DFT results

the (110) AlZnCuPd surface in P4mm (8.6 Å film) was studied in HSE06, where its work function Φ equals 4.75 eV.
HgCdAgBSe4 in I-4 was studied in r²SCAN, where its V/N equals 24.0 Å³/atom.
Pt8Mo in I4/mmm was studied in r²SCAN, where its V/N equals 15.3 Å³/atom.
BaAuGa2 in Cmcm was studied in PET-MAD-S 1.6 (machine-learned potential), where its E_form equals -0.60 eV per atom.
A neutral Ge monovacancy (V_Ge) in WZrGe in Pnma (24-atom cell) was studied in r2SCAN+rVV10, where its DOS within ~0.4 eV of EF equals 0.434 states/eV per atom.
the (001) Cu4Ni5 surface in I4/mmm (3.5 Å film) was studied in HSE06 (remark: doubtful: the cells may be in different spin or electronic states, so their differences needn't come from the stated change), where its work function Φ equals 4.64 eV.
Within HSE06, the (10-10) ZnMg5 surface in R32 (4.6 Å film) is found to have a DOS within ~0.2 eV of EF of 0.489 states/eV per atom.
Within r²SCAN, the (001) InAg2 surface in Cmcm (12.0 Å film) is found to have a ⟨dNN⟩ of 2.934 Å, a height difference between the highest and lowest nuclei in the film of 10.07 Å and a shortest nearest-neighbor distance of 2.929 Å.
The (001) surface of Ni2HfSi in Pmma (6.0 Å film) was studied in vdW-DF-cx (remark: doubtful: it includes the strain energy of another functional's geometry), where its surface energy γ equals 3.06 J/m².
the (010) Tl4SSe surface in C2/m (6.5 Å film) was studied in r²SCAN, where its electron affinity (EA) equals 3.28 eV.
MnTiLaB2 in F222 was studied in PBEsol+DMFT, where its computed Eg equals 0.00 eV.
Within PET-OMAD-S (machine-learned potential), CuInSiSe4 in C2 is found to have a V/N of 24.4 Å³/atom.
the (11-20) Zn3MgTe4 surface in P3m1 (10.8 Å film) was studied in GAM (remark: doubtful: it includes the strain energy of another functional's geometry), where its surface energy γ equals 0.17 J/m².
Within HSE06, AuK2IBr4 in C2/m is found to have an enthalpy of mixing ΔH_mix from the C2/m end members K2AuI5 and K2AuBr5 of 10.72 meV/atom.
TaNb3Ni4Si4 in Pm was studied in r²SCAN, where its crystal density equals 8.360 g/cc, its ⟨dNN⟩ equals 2.398 Å, its a-axis lattice constant equals 6.205 Å, its b-axis length equals 3.670 Å, its cell length c equals 7.037 Å and its β (conventional cell) equals 90.06 deg.
Within r²SCAN, Sc3LuH4O4Se4 in Cm is found to have an enthalpy of mixing ΔH_mix from the P21/m end members LuHOSe and ScHOSe of 3.555 meV/atom.